First-principles data

Compound; Case; Theory; Remark; Minimum segregation energy over all sites, relative to the most stable bulk Ir site (negative if bound) [eV]
S at the Σ5 [001] symmetric tilt grain boundary with (310) boundary plane in fcc Ir; 1.07 solute atoms per nm²; PBEsol; the same calculation in r2SCAN missed its lab check; -2.04